{"compound": "GaInZnSe4", "space_group": "I-4", "system": "temperature: 300", "method": "HSE", "HSE06 BTE lattice thermal conductivity κL in the best-conducting direction at 300 K [W/mK]": 7.00, "directionally averaged lattice thermal conductivity κL of the isotopically pure crystal at 300 K from the HSE06 phonon BTE [W/mK]": 6.67, "Γ_4ph/Γ_total of heat-carrying modes (300 K, BTE, HSE06) [%]": 8.3, "phonon mean-free-path at a normalised accumulated thermal conductivity of 0.5 at 300 K (Peierls–Boltzmann equation, HSE06) [nm]": 99.5, "HSE06 lattice thermal conductivity in the a direction at 300 K from the phonon BTE [W/mK]": 6.29, "lattice thermal conductivity along the b axis at 300 K from the Boltzmann transport equation with HSE06 [W/mK]": 6.29}
{"compound": "Y4GeTe3", "space_group": "Pm-3m", "system": "spin-orbit: if heavy", "method": "Eliashberg theory (on r2SCAN's linear response, with PBEsol's spin-orbit correction)", "superconducting transition temperature from isotropic Eliashberg theory [K]": 0.0, "anisotropic Migdal–Eliashberg critical temperature Tc (r²SCAN, SOC-corrected where applicable) [K]": 0.0, "λ": 0.35, "Allen-Dynes logarithmic average frequency ωln (r2SCAN, any SOC correction included) [meV]": 12.7, "r2SCAN electronic specific heat coefficient γ, including any spin-orbit correction [mJ/(mol K²)]": 8.55, "λ × mean-squared phonon energy from r2SCAN (SOC correction included, if any) [meV²]": 71}